Calculated properties

When a W_Hf-Ca_Hf pair in baddeleyite-type HfO2 (charge -2, spin 1, about C1 symmetry, nucleus: Hf with 7 O at 2.04 to 2.24 Å, 3.4 Å from the atom with the most spin) is calculated with DD-PBE0 on HSE06 geometries, the atomic spin population (Voronoi partitioning) is 0.006 electrons.
We ran DD-PBE0 on HSE06 geometries on a S_Si-Ga_Si pair in diamond cubic Si [Fd-3m] (charge 0, spin 1/2, about C3v symmetry, nucleus: Si with 4 Si at 2.35 to 2.36 Å, 3.86 Å from the atom with the most spin, mean of 3 alike) (remark: probably depends on the cell's size) and found that its atomic spin population (Voronoi partitioning) is 0.008 electrons.
We ran HSE06 on the point defect Ag_Si in 4H-SiC (4H polytype, charge 0, spin 3/2, on the hexagonal site of Si, about C3v symmetry, nucleus: Si with 4 C at 1.85 to 1.88 Å, 3.12 Å from the atom with the most spin, mean of 3 alike) and found that its atomic spin population (Voronoi partitioning) is 0.012 electrons, its atomic s spin population ρ_s (PAW sphere) is -0.002 electrons, its l = 1 component of the spin population in the atom's PAW sphere is -0.005 electrons and its d contribution to the site's PAW-sphere spin magnetisation is 0.009 electrons.
We ran HSE06 on Os on Ga's site in wurtzite GaN [P63mc] (charge 0, spin 1/2, about Cs symmetry, nucleus: Os with 4 N at 1.98 to 2.07 Å, part of the defect and with the most spin) and found that its atomic spin population (Voronoi partitioning) is 0.635 electrons, its atomic s spin population ρ_s (PAW sphere) is 0.057 electrons, its l = 1 component of the spin population in the atom's PAW sphere is 0.017 electrons, its d contribution to the site's PAW-sphere spin magnetisation is 0.515 electrons and its atomic f spin population ρ_f (PAW sphere) is 0.001 electrons.
We ran PBEsol on HSE06 geometries on a Si_La-F_O pair in hexagonal La2O3 [P-3m1] (charge +1, spin 1/2, on the O site with 6 La at a mean 2.73 Å, about C1 symmetry, nucleus: La with 7 O at 2.34 to 2.79 Å, 3.85 Å from the atom with the most spin) (remark: this charge is never the stable one; the cell is far too small for this state) and found that its atomic spin population (Voronoi partitioning) is 0.009 electrons.
When a C_N-B_Al pair in w-AlN (charge +2, spin 1/2, about Cs symmetry, nucleus: Al with 4 N at 1.88 to 1.93 Å, 4.97 Å from the atom with the most spin, mean of 2 alike) is calculated with HSE06, the atomic spin population (Voronoi partitioning) is 0.002 electrons, the atomic s spin population ρ_s (PAW sphere) is 0.001 electrons and the l = 1 component of the spin population in the atom's PAW sphere is 0.001 electrons.
We ran HSE06 on the point defect Pd_Si in zinc-blende SiGe [F-43m] (an ordered alloy, charge +1, spin 1/2, about C3v symmetry, nucleus: Si with 4 Ge at 2.40 Å, 10.02 Å from the atom with the most spin, mean of 3 alike) (remark: sensitive to the k-mesh) and found that its atomic spin population (Voronoi partitioning) is 0.008 electrons and its l = 1 component of the spin population in the atom's PAW sphere is 0.003 electrons.
When Ta on Zr's site next to interstitial H in monoclinic ZrO2 [P21/c] (charge -1, spin 1/2, about C1 symmetry, nucleus: Zr with 7 O at 2.07 to 2.26 Å, 3.53 Å from the atom with the most spin) is calculated with HSE06, the atomic spin population (Voronoi partitioning) is 0.008 electrons, the atomic s spin population ρ_s (PAW sphere) is 0.001 electrons and the d contribution to the site's PAW-sphere spin magnetisation is 0.006 electrons.
When a Sc_Hf-Ga_Hf pair in HfZrO4 [Pc] (polar orthorhombic phase, Hf and Zr in alternate (001) planes, charge -1, spin 1/2, about C1 symmetry, nucleus: Hf with 7 O at 2.03 to 2.31 Å, 4.7 Å from the atom with the most spin) is calculated with r2SCAN on HSE06 geometries (remark: this charge is never the stable one), the atomic spin population (Voronoi partitioning) is 0.001 electrons.
When a P_Si-Hf_Si pair in beta-Si3N4 [P63/m] (charge 0, spin 1/2, about C1 symmetry, nucleus: Si with 4 N at 1.66 to 1.74 Å, 3.05 Å from the atom with the most spin) is calculated with DD-PBE0 on HSE06 geometries (remark: this charge is never the stable one), the atomic spin population (Voronoi partitioning) is 0.010 electrons.
When a N_O-Ca_Y pair in cubic Y2O3 (charge -1, spin 1/2, on the Y site with 6 O at a mean 2.28 Å, about C1 symmetry, nucleus: O with 4 Y at 2.26 to 2.31 Å, 3.0 Å from the atom with the most spin) is calculated with r2SCAN on HSE06 geometries, the atomic spin population (Voronoi partitioning) is 0.034 electrons.
We ran PBEsol on HSE06 geometries on a Zr_Al-Cl_O pair in α-Al2O3 [R-3c] (charge 0, spin 1, about C1 symmetry, nucleus: Zr with 5 O at 2.11 to 2.31 Å and 1 Cl at 2.35 Å, part of the defect and with the most spin) (remark: the ground state is unsure) and found that its atomic spin population (Voronoi partitioning) is 1.188 electrons.
When F on O's site next to In on Sn's site in rutile SnO2 [P42/mnm] (charge +1, spin 1/2, about Cs symmetry, nucleus: Sn with 6 O at 2.04 to 2.09 Å, 4.79 Å from the atom with the most spin, mean of 2 alike) is calculated with HSE06, the atomic spin population (Voronoi partitioning) is 0.000 electrons and the d contribution to the site's PAW-sphere spin magnetisation is 0.001 electrons.